Simulation summary

1. wurtzite zinc monoxide (P6₃mc), Pt at the Zn position (Pt_Zn), charge -1, spin 1/2, about Cs symmetry, nucleus: Zn with 4 O at 1.96 to 1.97 Å, 5.02 Å from the atom with the most spin: PBEsol on HSE06 geometries quadrupole coupling constant of ⁶⁷Zn 1.20 MHz, net spin within the atom's Voronoi cell 0.007 electrons